Calculated properties

HSE06 predicts that Na as an interstitial at the interface of SiO2 on Si0.5Ge0.5(001) (1.62×10¹⁴ per cm²) (remark: a nearly equal site gives another shift; includes band bending; a lone dopant may differ; an idealized interface; this method failed its lab check) has an electron potential energy step due to the dopant, SiO2 side minus Si0.5Ge0.5 side of -2.16 eV.
r²SCAN+rVV10 predicts that chromium(110) on a B-terminated scandium diboride (0001) substrate has a work of separation of 5.91 J/m^2, a work of adhesion (limited to the metal's work of cohesion) of 5.91 J/m^2, a Young–Dupré contact angle of 28 deg and an interfacial spacing d of 1.67 Å.
r²SCAN+rVV10 gives molybdenum diboride (10-14) (R-3m) on a zinc sulfide (10-10) (P63mc) [4H polytype] substrate a smallest cross-interface atomic separation of 1.92 Å and an interfacial dipole energy of -0.11 eV.
r²SCAN predicts that amorphous SiO2/largely crystalline HfO2 with an oxide layer of Zr (remark: a learned potential made the glass) has a V_t shift of -0.075 V, a thickness increase of 2.631 Å and a relative energy per cation (crystalline oxide = 0) of 0.368 eV.
HSE06 with r²SCAN's spin-orbit shift gives a PtSeS/WSi2N4 heterobilayer a computed E_g(WSi2N4) of 2.730 eV and a computed E_g(PtSeS) of 2.111 eV.
r²SCAN gives a crystalline MoTa gate on hafnium oxide, interfacial oxygen 2 nm⁻² (remark: a learned potential made the glass) a vacuum work function of the separated metal slab of 4.809 eV and an unrelaxed work of separation of 2.794 J/m^2.
r²SCAN+rVV10 gives germanium(110) (Fd-3m) deposited on InGaAs2(100) (P-4m2) [zincblende (110)] (remark: not checked against measurements) a hole barrier from Ge into InGaAs2 of 0.38 eV and an electron barrier from InGaAs2 into Ge of 0.51 eV.
r²SCAN gives 6H-SiC(000-1) contacted by Au2Pb a specific interfacial energy of 1.15 J/m^2.
r²SCAN+rVV10 predicts that SrAg5(0001) (P6/mmm) on a silicon(111) (Fd-3m) substrate has a smallest cross-interface atomic separation of 2.41 Å.
r²SCAN with HSE06 band edges gives a largely disordered AuLa gate on hafnium silicate (remark: a learned potential made the glass; doubtful) a p-SBH of 5.012 eV.
r²SCAN+rVV10 predicts that CuBS2(110) (I-42d) on a platinum(II) sulfide (101) (P42/mmc) substrate has a work of separation of 0.48 J/m^2, a smallest cross-interface atomic separation of 2.03 Å and an interfacial dipole energy of -0.34 eV.
r²SCAN+rVV10 gives Fd-3m YIr2(110) on I-42d ZnSnSb2(110) (remark: this method failed a lab check: work of separation) a work of separation of 2.64 J/m^2.
r²SCAN+rVV10 with HSE06 band edges gives bismuth(01-12) (R-3m) deposited on aluminum fluoride (10-14) (R-3c) (remark: this method failed a lab check: a barrier's change between two metals on one substrate) an n-SBH of 1.07 eV and a p-SBH of 9.68 eV.
r²SCAN+rVV10 predicts that P-4m2 AlGaAs2(112) [zincblende (110)] on P-4m2 Ga2AsP(112) [zincblende (110)], fit 3 has a work of separation of 1.88 J/m^2, a min. cross-interface atomic distance of 2.37 Å and a dipole at the interface of -0.06 eV.
r²SCAN with HSE06 band edges gives silicon(111) contacted by Pd3Sn (remark: this method failed its lab check) an n-SBH of 0.66 eV and a p-SBH of 0.46 eV.
r²SCAN+rVV10 gives titanium dioxide (100) (P42/mnm) on a zinc selenide (100) (F-43m) substrate a work of separation of 0.28 J/m^2, a smallest cross-interface atomic separation of 2.09 Å and an interfacial dipole energy of -0.15 eV.
r²SCAN+rVV10 gives Pt(111) on In2O3(0001) (corundum structure) (remark: this method failed a lab check: a work of adhesion's change between two substrates) a work of separation of 1.30 J/m^2, a work of adhesion (limited to the metal's work of cohesion) of 1.30 J/m^2 and a Young–Dupré contact angle of 112 deg.
r²SCAN+rVV10 with HSE06 band edges predicts that dicobalt boride (211) (I4/mcm) deposited on molybdenum disulfide (0001) (P63/mmc) (remark: this method failed a lab check: a barrier's change between two metals on one substrate) has an n-SBH of 0.59 eV and a p-SBH of 0.86 eV.
r²SCAN with HSE06 band edges predicts that silicon(001) contacted by scandium monosilicide, with Pd segregation (remark: this method failed its lab check) has an n-SBH of 0.50 eV and a p-SBH of 0.62 eV.
r²SCAN+rVV10 with HSE06 band edges gives Y2MoO6(100) (C2/c) deposited on Sr2ZnN2(001) (I4/mmm) a hole barrier from Y2MoO6 into Sr2ZnN2 of -2.49 eV and an electron barrier from Sr2ZnN2 into Y2MoO6 of -0.78 eV.
r²SCAN+rVV10 predicts that scandium trialuminide (111) on an yttrium oxyfluoride (0001) substrate has an interfacial spacing d of 2.22 Å.
r²SCAN predicts that NbRh on AlGaN2(0001) has a specific interfacial energy of 0.70 J/m^2.
HSE06 with spin–orbit coupling gives a Zn0.5Cd0.5S0.375Se0.625/Al0.875Ga0.125As0.25Sb0.75 heterostructure on InP(110) a hole barrier from Zn0.5Cd0.5S0.375Se0.625 into Al0.875Ga0.125As0.25Sb0.75 of -1.519 eV, a computed E_g(Zn0.5Cd0.5S0.375Se0.625) of 1.841 eV and a computed E_g(Al0.875Ga0.125As0.25Sb0.75) of 1.028 eV.
HSE06 with spin–orbit coupling gives a gallium antimonide/Mg0.125Zn0.875Te heterostructure on InAs(110) a hole barrier from GaSb into Mg0.125Zn0.875Te of 0.872 eV, a computed E_g(GaSb) of 0.619 eV and a computed E_g(Mg0.125Zn0.875Te) of 2.029 eV.
r²SCAN with HSE06 band edges gives silicon(001) contacted by PdGa5 (remark: this method failed its lab check) an n-SBH of 0.60 eV and a p-SBH of 0.52 eV.
r²SCAN+rVV10 with HSE06 band edges gives chrome carbide (001) (Pnma) deposited on Ba4Sb2O(101) (I4/mmm) (remark: this method failed a lab check: a barrier's change between two metals on one substrate) an n-SBH of 0.05 eV and a p-SBH of 0.91 eV.
r²SCAN with HSE06 band edges gives zinc telluride (110) contacted by titanium (remark: this method failed a lab check: a barrier's change between two contacts on one III–V crystal; this method failed a lab check: a barrier's change between two nitrides or other such compounds on Si or Ge) an n-SBH of 0.79 eV and a p-SBH of 1.17 eV.
r²SCAN+rVV10 gives cobalt aluminide (110) on a graphite-type carbon(0001) substrate (remark: this method failed its lab check) a work of separation of 0.38 J/m^2, a work of adhesion (limited to the metal's work of cohesion) of 0.38 J/m^2 and a Young–Dupré contact angle of 149 deg.
r²SCAN+rVV10 with HSE06 band edges gives Co2MnSn(111) (Fm-3m) deposited on actinium oxide (0001) (P-3m1) (remark: this method failed a lab check: a barrier's change between two metals on one substrate) an n-SBH of 1.49 eV and a p-SBH of 3.39 eV.
r²SCAN+rVV10 predicts that the tantalum disulfide/ML antimonene contact has an unrelaxed work of separation W_sep of 0.313 J/m^2, a height of the monolayer above the substrate surface of 3.257 Å, a contact work function of 6.107 eV and an E_vac(with sheet) − E_vac(without sheet) of -1.005 eV.
r²SCAN+rVV10 gives C2/m NbSb2(20-1) on R-3m Y2C(0001) a work of separation of 2.59 J/m^2, a smallest cross-interface atomic separation of 2.96 Å and a work function of NbSb2 minus that of Y2C of 0.85 eV.
r²SCAN with hybrid band edges gives amorphous Si0.7Nb0.3O1.84N0.2 on 4H-SiC (remark: a learned potential made the glass) a ΔE_v (barrier for holes) of 2.217 eV.